Computed values

ThSiO4 (space group I41/amd) by r2SCAN → shear modulus 61 GPa, Young's modulus 164 GPa
La3AlGe (space group Pmc21, No. 26) by PBEsol → shear modulus 26 GPa, Young's modulus 67 GPa
KLa2NbO6 (space group C2/m, No. 12) by r2SCAN → shear modulus 47 GPa, Young's modulus 122 GPa
MgAl2Se4 (space group R-3m, No. 166) by r2SCAN → shear modulus 16 GPa, Young's modulus 40 GPa
Y2GaTe (space group Cmcm, No. 63) by r2SCAN+rVV10 → shear modulus 44 GPa, Young's modulus 109 GPa
K3Ag3As2 (space group R-3m, No. 166) by r2SCAN+rVV10 → shear modulus 13 GPa, Young's modulus 35 GPa
Hf2MoTl (space group P4/mmm, No. 123) by r2SCAN → shear modulus 56 GPa, Young's modulus 147 GPa
Na2Ca3Cl8 (space group R-3m) by r2SCAN → shear modulus 7 GPa, Young's modulus 19 GPa
(NO2)8Au(AsF6)7F6 (space group P-1) by r2SCAN+rVV10 → shear modulus 12 GPa, Young's modulus 31 GPa
Hg8Cd3TiTe12 (space group P1, No. 1) by r2SCAN+rVV10 → shear modulus 13 GPa, Young's modulus 35 GPa
ScO (space group Pmmn, No. 59) by r2SCAN → shear modulus 59 GPa, Young's modulus 155 GPa
BaHgO2 (space group R-3m, No. 166) by r2SCAN → shear modulus 11 GPa, Young's modulus 30 GPa
Cs2KZrOF5 (space group I4mm, No. 107) by r2SCAN → shear modulus 18 GPa, Young's modulus 46 GPa
BaSiF6 (space group F-43m) by r2SCAN → shear modulus 9 GPa, Young's modulus 25 GPa
W15InB16 (space group C2) by r2SCAN → shear modulus 175 GPa, Young's modulus 448 GPa
Eu3Tl2 (space group P4/mbm) by r2SCAN+rVV10 → shear modulus 16 GPa, Young's modulus 42 GPa